Computed values

r2SCAN run on W3Ge2Si4 (space group C2/m) finished: electronic density of states near the Fermi level (within about 0.4 eV) = 0.135 states/eV per atom
PET-MAD-S 1.6 (machine-learned potential) run on YLu2N3 (space group Immm), neutral vacant nitrogen site (VN) (site 1 of 2), vs. pure elements, 30 atoms/cell finished: defect formation enthalpy ΔHf = 4.9 eV
PBEsol run on In3NPAs (space group Imm2), (100) surface, 4.0 Å film finished: IP = 4.7 eV
PW91 run on γ-TiCu (space group P4/nmm), (100) surface, 10.9 Å film finished: electronic density of states near the Fermi level (within about 0.2 eV) = 0.840 states/eV per atom
LDA run on B1 CdS, manganese incorporated on the cadmium sublattice (MnCd), site fraction 1/16 (remark: doubtful: the moment doesn't fit the electron count, so bands are partly filled on this k-mesh) finished: cell spin magnetic moment = 4.778 μ_B, largest on-site spin moment = 4.001 μ_B
WC run on Hf3Si2 (space group P4/mbm), zirconium incorporated on the hafnium sublattice (ZrHf) (6-fold site), 16.7% Zr doping finished: electronic density of states near the Fermi level (within about 0.4 eV) = 0.682 states/eV per atom
PBEsol run on W2Mo3 (space group C2/m), (100) surface, 12.8 Å film finished: average nearest-neighbor distance = 2.613 Å, height difference between the highest and lowest nuclei in the film = 11.19 Å, minimum distance between any two atoms = 2.511 Å
r2SCAN+SOC run on ZnSiSb2(11-20) surface (space group R3m), 10.7 Å thick finished: WF = 4.6 eV
PBE0@PBE run on AlAs(110) surface, 10.1 Å thick finished: IP = 6.1 eV; vs experimental value: AlAs (F-43m): ionisation energy = 6 eV
PBEsol run on Cs2AgAuI3Cl3 (space group Fmm2) (remark: doubtful) finished: orientationally averaged effective hole mass (harmonic average) = 1.145 mₑ
PBE run on SnSrS3(010) surface (space group Pnma), 7.7 Å thick (remark: doubtful: it includes the strain energy of another functional's geometry) finished: surface formation energy = 0.4 J/m2
PBE run on ordered Ta0.5Nb0.5P (space group Pc), neutral tantalum antisite on the niobium site (TaNb), 32 atoms per supercell finished: calculated gap between the highest occupied and lowest unoccupied levels = 0.000 eV
optB86b-vdW run on BiSbSTe2, atomically thin sheet finished: electron affinity (EA) = 4.5 eV
rSCAN run on GaTe (space group R3m) finished: me* = 0.26 mₑ
RPBE run on ordered Sn0.5Ge1.5SiN4 (space group Pm), carbon incorporated on the nitrogen sublattice (CN) (site 1 of 8), 6.25% C doping finished: cell spin magnetic moment = 1 μ_B, largest on-site spin moment = 0.245 μ_B
SCAN run on Cd2PCl(11-20) surface (space group P3m1), 4.3 Å thick (remark: doubtful: it includes the strain energy of another functional's geometry) finished: surface formation energy = 0.2 J/m2